Crystal	Space group	System	Functional	Remark	Result
NbLaBa2O6	No. 12	+2% [100] uniaxial strain	WC	-	calculated minimum direct energy gap 3.214 eV
ordered Sn0.625Si0.375	No. 215	-	DFT (PBEsol)	-	volume 28.8 Å³/atom
Cd2RbCsP2	No. 99	biaxial ε_∥ = -0.8%, (001) plane	DFT (r2SCAN)	-	lowest zone-center optical phonon frequency (negative if imaginary) 60.68 cm^-1
AgO2F6	No. 2	1 GPa	HSE06+D3(BJ)	doubtful: the cell isn't fully relaxed	largest on-site spin moment 0.314 μB
HgMg3O4	P-4m2	-	hybrid DFT (HSE06)	without LO-TO splitting	maximum zone-center phonon frequency (no LO-TO splitting) 631 cm^-1
TiPtCu4	F-43m	-	DFT (LDA)	-	average DOS within approximately ±0.2 eV of the Fermi level 0.415 states/eV per atom
YMn2Ga2C	P4/mmm	-	MACE-MPA-0 (machine-learned potential)	-	E_form -0.42 eV atom⁻¹
AlMnTe	No. 216	-	DFT (PBEsol)	not the ground state	lowest zone-center optical phonon frequency (negative if imaginary) 30.11 cm^-1
TaTi2Sb	No. 123	-	DFT (r2SCAN)	-	average DOS within approximately ±0.2 eV of the Fermi level 0.703 states/eV per atom; ⟨v_F⟩ 3.513 10⁵ m/s; Voigt–Reuss–Hill shear modulus 79.34 GPa; Hill-averaged Young's modulus 201.5 GPa; C11 223.6 GPa; C12 117.0 GPa
ordered InP0.2Sb0.8	No. 160	biaxial ε_∥ = +1.5%, (0001) plane	hybrid DFT (HSE06)	-	volume 33.8 Å³/atom
Cs4SiGeS6	No. 8	-	DFT (LDA)	-	volume 30.7 Å³/atom
ZrVC	I-42d	-	DFT (PBEsol)	-	volume 13.6 Å³/atom
WBa2O5	No. 62	+3.6% [100] uniaxial strain	CHGNet 0.3.0+D3(BJ) (machine-learned potential)	-	E(ε) − E(0) 4.632 meV per atom; uniaxial stress (+ tensile, − compressive) 2.392 GPa
Ga2BP3	P3m1	-	B3LYP	-	calculated bandgap 2.15 eV
Mo2PtNbS8	No. 187	-	BEEF-vdW	-	volume 20.3 Å³/atom
ordered SrBr0.25Cl1.75	No. 6	-	PET-OMAD-S+D3(BJ) (machine-learned potential)	-	volume 28.4 Å³/atom